First-principles data

| Formula | System | Method | Remark | ΔGPC relative to isolated reactants (T = 25 °C) [kJ mol⁻¹] |
|---|---|---|---|---|
| SiF-NH + OH⁻ reaction (aq, Si–N cleavage, corner site of the Si₄(NH)₆ cage model of silicon nitride, other corners bearing H) | 1 M etchant, 3 more waters treated explicitly, associative channel | ωB97M-V/SMD//B3LYP-D4 | this method missed its lab check | -113.0 |
| the aqueous cleavage of the Si-O bond of Si(OH)F2-OH by acid hydrolysis with H3O⁺ | 3 further explicit waters, etchant at 1 mol/L, associative path | DLPNO-CCSD(T)/CBS//B3LYP-D4 plus ωB97M-V/SMD solvation | this method missed its lab check; probably too high, as the hydronium must stay beside the bond | 32.0 |
| the aqueous cleavage of the Ge-O bond of Ge(GeH3)3-OH (a cluster model of germanium) by HF2⁻ | 3 further explicit waters, etchant at 1 mol/L, associative path | ωB97M-V/SMD//B3LYP-D4 | this method missed its lab check | 4.2 |
| the aqueous cleavage of the Ge-Ge bond of GeH3-GeH3 (a cluster model of germanium) by HF | 3 further explicit waters, etchant at 1 mol/L, direct path with no adduct | ωB97M-V/SMD//B3LYP-D4 | this method missed its lab check; a structure keeps a stray imaginary mode | 24.6 |
| In–P bond cleavage in In(OH)₂(H₂O)-PH₂ (a cluster model of InP) by HF in aqueous solution | no further explicit waters, etchant at 1 mol/L, a path on which the metal first binds the new group | PBE0-D3(BJ)/SMD//B3LYP-D4 | this method missed its lab check; includes the metal's uptake of water; the metal may hold too few waters | 10.5 |
| the aqueous cleavage of the Si-O bond of Si(OSiH3)3-OH (a cluster model of SiO2) by HF2⁻ with NH4⁺ | 3 further explicit waters, etchant at 1 mol/L, its parts already together, associative path | ωB97M-V/C-PCM//B3LYP-D4 | this method missed its lab check | 3.0 |
| the aqueous cleavage of the Si-O bond of SiF2-O in the ring SiF2O(SiH2O)2 (a cluster model of strained SiO2) by water | 3 further explicit waters, in pure water, associative path | r2SCAN-D4/SMD//B3LYP-D4 | this method missed its lab check | -7.8 |
| Si–O bond scission in aqueous SiF₃-OSi(OH)₃, a molecular model of SiO₂, by H2O with the aid of H₃PO₄ | 1 M etchant, 3 more waters treated explicitly, associative channel | PBE0-D3(BJ)/SMD//B3LYP-D4 | this method missed its lab check | 16.8 |
| aqueous cleavage of the Si-O bond of Si(OH)2-O in the ring Si(OH)2O(Si(OH)2O)2 (a cluster model of strained SiO2) by acid hydrolysis with H3O⁺ | 1 M etchant, 3 more waters treated explicitly, associative channel | ωB97M-V/SMD//B3LYP-D4 | this method missed its lab check; probably too high, as the hydronium must stay beside the bond | 38.3 |
| aqueous reaction SiF₃-NH₂ + HF + H₃O⁺ (Si–N cleavage, silicon nitride cluster model) | 3 additional explicit water molecules, 1 M preassociated etchant, associative pathway | LC-ωPBE-D3(BJ)/SMD//B3LYP-D4 | this method missed its lab check | -98.4 |
| the aqueous cleavage of the Si-N bond of Si(NH2)3-N(SiH3)2 (a cluster model of silicon nitride) by H3PO4 | 3 further explicit waters, etchant at 1 mol/L, associative path | PBE0-D3(BJ)/SMD//B3LYP-D4 | this method missed its lab check | -101.2 |
| the aqueous cleavage of the Si-N bond of Si(OH)3-NHSiH3 (a cluster model of silicon nitride) by OH⁻ | 3 further explicit waters, etchant at 1 mol/L, associative path | ωB97M-V/C-PCM//B3LYP-D4 | this method missed its lab check | -36.7 |